First-principles data

Task: estimate the r2SCAN result for monoclinic ordered Mg2.5Zn2.5Rh (space group C2/m).
Answer: average partial charge on magnesium by Bader partitioning 1.54 e, average partial charge on rhodium by Bader partitioning -1.73 e and average partial charge on zinc by Bader partitioning -0.85 e

Task: estimate the r2SCAN result for hexagonal Ba3La (space group P-6m2).
Answer: Ba 5p electron count per atom (filled states) 6.0, E_F-referenced center of mass of the occupied Ba 5p partial DOS -14.54 eV, La 5d electron count per atom (filled states) 2.4, E_F-referenced center of mass of the occupied La 5d partial DOS -0.83 eV, La 4f electron count per atom (filled states) 0.1 and E_F-referenced center of mass of the occupied La 4f partial DOS -0.57 eV

Task: estimate the r2SCAN result for tetragonal Sr2Pt4Ga3Sb (space group P-4m2).
Answer: ħω_p (intraband, unscreened) 4.26 eV, lowest unscreened intraband plasma energy over electric-field directions 2.47 eV, lowest plasmon energy 12.58 eV, quasi-static Q_LSPR (−ε_1/ε_2) at 633 nm 0.64, solar absorptance of an opaque sample 36 % and luminous transmittance of a 10 nm thick film 31 %

Q: What does r2SCAN give for tetragonal Zr2TiInC (space group P4/mmm)?
A: The orbital-resolved DOS at E_F for Zr 4d (eV⁻¹ per Zr atom) is 0.60, the orbital-resolved DOS at E_F for Ti 3d (eV⁻¹ per Ti atom) is 0.86, the orbital-resolved DOS at E_F for In 5s (eV⁻¹ per In atom) is 0.004, the orbital-resolved DOS at E_F for In 5p (eV⁻¹ per In atom) is 0.054 and the orbital-resolved DOS at E_F for C 2p (eV⁻¹ per C atom) is 0.050.

Task: estimate the r2SCAN result for tetragonal MgRhIr2B (space group P4/mmm).
Answer: theoretical band gap including spin-orbit coupling 0.00 eV

Q: What does r2SCAN give for orthorhombic Zr5Ru6Al (space group Immm)?
A: The average partial charge on zirconium by Bader partitioning is 1.57 e, the average partial charge on ruthenium by Bader partitioning is -1.54 e and the average partial charge on aluminum by Bader partitioning is 1.38 e.

Q: What does r2SCAN give for Li4PdIrO6 (space group C2)?
A: The mean local plus induced spin moment per Ir atom is 1 μ_B.

Task: estimate the r²SCAN+rVV10 result for triclinic AgSbH2F8 (space group P-1).
Answer: heat of formation -2.0 eV/atom